Computed values

Compound  System  Functional  Remark  Total electron-impact ionization cross section at the peak [Å²]  Electron energy E_max at peak ionization cross section [eV]
gaseous SiMe(NH2)2  name: diamido(methyl)silicon  binary-encounter-Bethe (BEB) theory on Hartree-Fock orbitals with an ωB97M-V threshold  not checked against measurements  11.5  72
gaseous Mg(OEt)  name: ethoxomagnesium  binary-encounter-Bethe (BEB) theory on Hartree-Fock orbitals with an ωB97M-V threshold  not checked against measurements  10.2  68
gaseous Ta(NtBu)(OH)  name: (tert-butylimido)(hydroxo)tantalum  binary-encounter-Bethe (BEB) theory on Hartree-Fock orbitals with an ωB97M-V threshold  not checked against measurements; Hartree-Fock's electronic state may differ from DFT's; spin-contaminated  19.7  72
gaseous CuCl(N2)  name: chloro(dinitrogen)copper  binary-encounter-Bethe (BEB) theory on Hartree-Fock orbitals with an ωB97M-V threshold  not checked against measurements; Hartree-Fock's electronic state may differ from DFT's  8.83  89
gaseous MoO2S  name: dioxosulfidomolybdenum  binary-encounter-Bethe (BEB) theory on Hartree-Fock orbitals with an ωB97M-V threshold  not checked against measurements; Hartree-Fock's electronic state may differ from DFT's  10.0  79
gaseous MoBr2  name: molybdenum dibromide  binary-encounter-Bethe (BEB) theory on Hartree-Fock orbitals with an ωB97M-V threshold  not checked against measurements; Hartree-Fock's electronic state may differ from DFT's  12.8  64
gaseous WOCl4  name: tetrachlorooxotungsten  binary-encounter-Bethe (BEB) theory on Hartree-Fock orbitals with an ωB97M-V threshold  not checked against measurements; Hartree-Fock's electronic state may differ from DFT's  16.1  78
gaseous NbBr5  name: niobium pentabromide  binary-encounter-Bethe (BEB) theory on Hartree-Fock orbitals with an ωB97M-V threshold  not checked against measurements; Hartree-Fock's electronic state may differ from DFT's  22.8  64